Compound	Symmetry	Theory	Result
Y₆PN₂S₂	C2/m, monoclinic	DFT-r2SCAN	ρλ along the worst axis 29.6 ×10⁻¹⁶ Ω m²
Mg₂InBi₂	P2₁/m, monoclinic	r²SCAN+rVV10	ρλ along the worst axis 33.2 ×10⁻¹⁶ Ω m²
La2Mg4FePt	Amm2	DFT-r2SCAN	ρλ along the worst axis 38.7 ×10⁻¹⁶ Ω m²; spin polarisation of the current 29 %
YCuAgSi₂	I4̄m2, tetragonal	DFT-r2SCAN	ρλ along the worst axis 20.2 ×10⁻¹⁶ Ω m²
HfZrRh	Cmcm	DFT-r2SCAN	ρλ along the worst axis 18.5 ×10⁻¹⁶ Ω m²
Sc4RhZn3	Pmmm	DFT-r2SCAN	ρλ along the worst axis 15.5 ×10⁻¹⁶ Ω m²
CaScPt	P4/nmm	DFT-r2SCAN	ρλ along the worst axis 22.7 ×10⁻¹⁶ Ω m²
LaSc₂Cu₄Al	R3̄m, rhombohedral	DFT-r2SCAN	ρλ along the worst axis 28.5 ×10⁻¹⁶ Ω m²
WRu3	Pmmn	DFT-r2SCAN	ρλ along the worst axis 10.5 ×10⁻¹⁶ Ω m²
Ba₂EuNpO₆	P1̄, triclinic	r²SCAN+U	ρλ along the worst axis 624 ×10⁻¹⁶ Ω m²; spin polarisation of the current 34 %
SrHfP₂	R3m, rhombohedral	DFT-r2SCAN	ρλ along the worst axis 238 ×10⁻¹⁶ Ω m²
Y₂Sc₄Ni₃C₃	C2/c, monoclinic	DFT-r2SCAN	ρλ along the worst axis 116 ×10⁻¹⁶ Ω m²